Task: estimate the r2SCAN+D3(BJ) result for MgSn2P2 (space group R-3m) (remark: doubtful: it includes the strain energy of another functional's geometry).
Answer: enthalpy of formation -0.27 eV per atom

Q: What does r²SCAN give for Li2Sn3SiTe6 (space group C2/m)?
A: The density of electronic states g(E) within roughly 0.4 eV on either side of the Fermi level is 0.347 states/eV per atom.

Q: What does PBEsol give for AgTcF6 (space group R-3)?
A: The enthalpy of formation is -1.77 eV per atom.

Q: What does PBEsol give for CdAl4As2P2S (space group Pm) (-1.5% biaxial strain in the (001) plane)?
A: The average volume per atom is 21.7 A^3/atom.

Task: estimate the GFN1-xTB (tight binding) result for 21H-SiC (space group P3m1) (-1% biaxial strain in the (0001) plane).
Answer: conduction-band effective mass 0.69 m_e
In experiments on unstrained SiC (phase not stated), the electron mass is 0.6 m_e (mean value).

Q: What does r2SCAN+SOC give for GaIn2BN4 (space group I-42m)?
A: The enthalpy of formation is -0.24 eV per atom.

Q: What does PBEsol give for IrV3N (space group Pm-3m)?
A: The crystal density is 10.27 g/cm³, the mean nearest-neighbour distance is 2.096 angstrom, the a is 3.872 angstrom and the avg. NN distance at the Ir site (12 neighbors) is 2.738 angstrom.

Task: estimate the PBEsol result for Sn2TiO4 (space group P42/mbc) (+4.5% biaxial strain in the (001) plane).
Answer: hole effective mass mh* harmonically averaged over directions 0.897 m_e, strain-induced change in total energy 23.95 meV atom⁻¹ and mean biaxial stress (tension positive) 5.409 GPa